r²SCAN predicts that Cu2GeHgS2Se2 (Fmm2) has a √⟨u_a²⟩ of S at 298 K of 0.101 Å, a root-mean-square displacement of sulfur atoms along b at 298 K of 0.102 Å and a 298 K rms displacement ⟨u_c²⟩^(1/2) of sulfur atoms of 0.106 Å. r²SCAN predicts that Cu2HgS2Se2Si (C2) has a √⟨u_a²⟩ of S at 298 K of 0.093 Å, a root-mean-square displacement of sulfur atoms along b at 298 K of 0.099 Å and a 298 K rms displacement ⟨u_c²⟩^(1/2) of sulfur atoms of 0.100 Å. r²SCAN gives Mn2RhSe4 (manganese rhodium selenide) (Cm) a √⟨u_a²⟩ of Se at 298 K of 0.102 Å, a root-mean-square displacement of selenium atoms along b at 298 K of 0.093 Å and a 298 K rms displacement ⟨u_c²⟩^(1/2) of selenium atoms of 0.091 Å. r²SCAN gives O6RbScSe2 (P6_3mc) a 298 K rms displacement ⟨u_c²⟩^(1/2) of oxygen atoms of 0.169 Å and a r.m.s. amplitude of thermal vibration of O transverse to the c-axis at T = 298 K of 0.128 Å. r²SCAN gives Cd2OS (Cmc2_1) a √⟨u_a²⟩ of Cd at 298 K of 0.119 Å, a root-mean-square displacement of cadmium atoms along b at 298 K of 0.116 Å, a 298 K rms displacement ⟨u_c²⟩^(1/2) of cadmium atoms of 0.135 Å, a √⟨u_a²⟩ of O at 298 K of 0.123 Å, a root-mean-square displacement of oxygen atoms along b at 298 K of 0.107 Å and a 298 K rms displacement ⟨u_c²⟩^(1/2) of oxygen atoms of 0.120 Å. r²SCAN predicts that SrAlRuO6 (strontium aluminum ruthenium oxide) (P312) has a 298 K rms displacement ⟨u_c²⟩^(1/2) of strontium atoms of 0.081 Å, a r.m.s. amplitude of thermal vibration of Sr transverse to the c-axis at T = 298 K of 0.112 Å, a 298 K rms displacement ⟨u_c²⟩^(1/2) of aluminum atoms of 0.097 Å, a r.m.s. amplitude of thermal vibration of Al transverse to the c-axis at T = 298 K of 0.077 Å, a 298 K rms displacement ⟨u_c²⟩^(1/2) of ruthenium atoms of 0.087 Å and a r.m.s. amplitude of thermal vibration of Ru transverse to the c-axis at T = 298 K of 0.070 Å. r²SCAN predicts that zinc selenide (ZnSe) (R3m) has a 298 K rms displacement ⟨u_c²⟩^(1/2) of zinc atoms of 0.113 Å, a r.m.s. amplitude of thermal vibration of Zn transverse to the c-axis at T = 298 K of 0.113 Å, a 298 K rms displacement ⟨u_c²⟩^(1/2) of selenium atoms of 0.097 Å and a r.m.s. amplitude of thermal vibration of Se transverse to the c-axis at T = 298 K of 0.099 Å. r2SCAN+rVV10 gives MgCdSe2 (magnesium cadmium selenide) (P3m1) a 298 K rms displacement ⟨u_c²⟩^(1/2) of magnesium atoms of 0.138 Å, a r.m.s. amplitude of thermal vibration of Mg transverse to the c-axis at T = 298 K of 0.128 Å, a 298 K rms displacement ⟨u_c²⟩^(1/2) of cadmium atoms of 0.147 Å, a r.m.s. amplitude of thermal vibration of Cd transverse to the c-axis at T = 298 K of 0.143 Å, a 298 K rms displacement ⟨u_c²⟩^(1/2) of selenium atoms of 0.127 Å and a r.m.s. amplitude of thermal vibration of Se transverse to the c-axis at T = 298 K of 0.125 Å. r²SCAN predicts that Ag2FeGeS4 (I-4) has a 298 K rms displacement ⟨u_c²⟩^(1/2) of silver atoms of 0.177 Å, a r.m.s. amplitude of thermal vibration of Ag transverse to the c-axis at T = 298 K of 0.163 Å, a 298 K rms displacement ⟨u_c²⟩^(1/2) of iron atoms of 0.108 Å, a r.m.s. amplitude of thermal vibration of Fe transverse to the c-axis at T = 298 K of 0.114 Å, a 298 K rms displacement ⟨u_c²⟩^(1/2) of germanium atoms of 0.100 Å and a r.m.s. amplitude of thermal vibration of Ge transverse to the c-axis at T = 298 K of 0.100 Å. r2SCAN+U gives Mn3WO6 (manganese tungsten oxide) (R3) a 298 K rms displacement ⟨u_c²⟩^(1/2) of manganese atoms of 0.094 Å, a r.m.s. amplitude of thermal vibration of Mn transverse to the c-axis at T = 298 K of 0.080 Å, a 298 K rms displacement ⟨u_c²⟩^(1/2) of tungsten atoms of 0.064 Å, a r.m.s. amplitude of thermal vibration of W transverse to the c-axis at T = 298 K of 0.064 Å, a 298 K rms displacement ⟨u_c²⟩^(1/2) of oxygen atoms of 0.090 Å and a r.m.s. amplitude of thermal vibration of O transverse to the c-axis at T = 298 K of 0.083 Å. r2SCAN+rVV10 predicts that AgCuSb2Se4 (C2) has a √⟨u_a²⟩ of Ag at 298 K of 0.153 Å, a root-mean-square displacement of silver atoms along b at 298 K of 0.210 Å, a 298 K rms displacement ⟨u_c²⟩^(1/2) of silver atoms of 0.130 Å, a √⟨u_a²⟩ of Cu at 298 K of 0.130 Å, a root-mean-square displacement of copper atoms along b at 298 K of 0.163 Å and a 298 K rms displacement ⟨u_c²⟩^(1/2) of copper atoms of 0.139 Å. r²SCAN gives NaO3 (Imm2) a √⟨u_a²⟩ of Na at 298 K of 0.151 Å, a root-mean-square displacement of sodium atoms along b at 298 K of 0.134 Å, a 298 K rms displacement ⟨u_c²⟩^(1/2) of sodium atoms of 0.156 Å, a √⟨u_a²⟩ of O at 298 K of 0.195 Å, a root-mean-square displacement of oxygen atoms along b at 298 K of 0.120 Å and a 298 K rms displacement ⟨u_c²⟩^(1/2) of oxygen atoms of 0.151 Å. r²SCAN gives AsGePZn (I2_12_12_1) a √⟨u_a²⟩ of As at 298 K of 0.083 Å, a root-mean-square displacement of arsenic atoms along b at 298 K of 0.083 Å, a 298 K rms displacement ⟨u_c²⟩^(1/2) of arsenic atoms of 0.082 Å, a √⟨u_a²⟩ of P at 298 K of 0.083 Å, a root-mean-square displacement of phosphorus atoms along b at 298 K of 0.082 Å and a 298 K rms displacement ⟨u_c²⟩^(1/2) of phosphorus atoms of 0.084 Å. r²SCAN gives HgZn2O3 (mercury zinc oxide) (Fdd2) a √⟨u_a²⟩ of Hg at 298 K of 0.135 Å, a root-mean-square displacement of mercury atoms along b at 298 K of 0.135 Å, a 298 K rms displacement ⟨u_c²⟩^(1/2) of mercury atoms of 0.160 Å, a √⟨u_a²⟩ of Zn at 298 K of 0.106 Å, a root-mean-square displacement of zinc atoms along b at 298 K of 0.102 Å and a 298 K rms displacement ⟨u_c²⟩^(1/2) of zinc atoms of 0.103 Å. r²SCAN predicts that AgScCr2O8 (I-4m2) has a 298 K rms displacement ⟨u_c²⟩^(1/2) of silver atoms of 0.095 Å, a r.m.s. amplitude of thermal vibration of Ag transverse to the c-axis at T = 298 K of 0.101 Å, a 298 K rms displacement ⟨u_c²⟩^(1/2) of scandium atoms of 0.082 Å, a r.m.s. amplitude of thermal vibration of Sc transverse to the c-axis at T = 298 K of 0.089 Å, a 298 K rms displacement ⟨u_c²⟩^(1/2) of chromium atoms of 0.075 Å and a r.m.s. amplitude of thermal vibration of Cr transverse to the c-axis at T = 298 K of 0.087 Å. r²SCAN predicts that cristobalite-type phosphorus oxynitride (I2_12_12_1) has a √⟨u_a²⟩ of P at 298 K of 0.064 Å, a root-mean-square displacement of phosphorus atoms along b at 298 K of 0.064 Å, a 298 K rms displacement ⟨u_c²⟩^(1/2) of phosphorus atoms of 0.062 Å, a √⟨u_a²⟩ of O at 298 K of 0.084 Å, a root-mean-square displacement of oxygen atoms along b at 298 K of 0.075 Å and a 298 K rms displacement ⟨u_c²⟩^(1/2) of oxygen atoms of 0.085 Å.